compound; symmetry; experiment; functional; remark; formation enthalpy [eV per atom]
NiCu₃InBi; #156; -; DFT (PBEsol); -; 0.13
Cu₃AsSe₃; #161; Cu3AsSe3 (phase not stated): formation enthalpy = -151.5 kJ/mol (298 K, EMF); r2SCAN meta-GGA; -; -0.12
Fe₄Rh₅Zn; #123; -; r2SCAN meta-GGA; -; -0.30
Sn₂SSeTe₂; #3; -; DFT (PBEsol); -; -0.18
YPdAu4; R3m; -; DFT (PBEsol); -; -0.54
BaCdZn₂; #160; -; vdW-DF-cx; -; -0.17
YScH₂ClI₃; #156; -; DFT-LDA; doubtful: it includes the strain energy of another functional's geometry; -1.55
Hf₅SSe₄Te₅; #156; -; HSE06 hybrid DFT; doubtful: it includes the strain energy of another functional's geometry; -1.27
PbMgSn2SeS3; Cm; -; DFT (PBEsol); -; -0.68
PbSnSe₃; #127; -; r2SCAN meta-GGA; -; -0.28
La2Si2O7; C2/m; -; DFT (PBEsol); -; -3.23
NpSb; #123; -; rVV10; -; -0.36
Cs₃NaAu₂Sb₂; #6; -; HSE06 hybrid DFT; doubtful: it includes the strain energy of another functional's geometry; -0.50
Ti₄InPbN₂; #187; -; r²SCAN+rVV10; doubtful: it includes the strain energy of another functional's geometry; -1.16
Ga₅B₃N₇P; #156; -; rVV10; -; -0.29
Sr₂SnO₄; #14; -; DFT (PBEsol); -; -2.39
TiNb₂CrN₄; #160; -; HSE06 hybrid DFT; doubtful; -1.15
LaCdSbS; #166; -; MACE-MPA-0 (machine-learned potential); -; -1.16
Zn₆SSeTe₄; #156; -; r2SCAN meta-GGA; -; -0.63
Ta₄NbMo₅; #123; -; r2SCAN meta-GGA; -; -0.18
LaCuCdAs2; P3m1; -; vdW-DF2; -; -0.66
Rh₃PtAl₄; #166; -; vdW-DF-cx; doubtful: it includes the strain energy of another functional's geometry; -1.00
GaAl₂B₂As₅; #160; -; PET-OMat-S (machine-learned potential); -; -0.05
YCuSnS₃; #11; -; r2SCAN meta-GGA; -; -1.24